an O vacancy near the interface of GeO2 on Ge(001), 4.8 Å into the amorphous GeO2 from interface 1, at a site bonded to 2 Ge
functional: HSE06 hybrid DFT
remark: one site in one model; this method missed its lab check
isotropic 73Ge hyperfine splitting constant of the atom bearing the most spin density, in the +1 charge state: -658.5 MHz

a Ge vacancy near the interface of SiO2 on Ge(001), 3.4 Å into the Ge from interface 1, at a site bonded to 4 Ge
functional: HSE06 hybrid DFT
remark: one site in one model; this method missed its lab check
isotropic 73Ge hyperfine splitting constant of the atom bearing the most spin density, in the +1 charge state: -140.8 MHz

Ge dangling bond (backed by two Si and one Ge) with N in place of the Ge near the interface of SiO2 on relaxed Si0.25Ge0.75(001), 1.4 Å into the Si0.25Ge0.75 from interface 1
functional: HSE06 hybrid DFT
remark: one site in one model; this method missed its lab check
isotropic 73Ge hyperfine splitting constant of the atom bearing the most spin density, in the -1 charge state: -336.6 MHz